Calculated properties

With DFT-LDA, we obtain for K4Ba4AsP3 (space group #215) (remark: doubtful: it includes the strain energy of another functional's geometry) an energy of mixing ΔE_mix (reference states: KBaP and KBaAs, both in space group F-43m) of 0.992 meV per atom. Calculations on K2Ba2AsP (space group #115) with PBEsol+D3(BJ) (remark: doubtful: it includes the strain energy of another functional's geometry) yield an energy of mixing ΔE_mix (reference states: KBaP and KBaAs, both in space group F-43m) of 1.413 meV per atom.